DFT results

Ba<sub>18</sub>Y<sub>11</sub>BiMo<sub>6</sub>O<sub>54</sub> [#12] / HSE06 / calculated band-gap energy 0.77 eV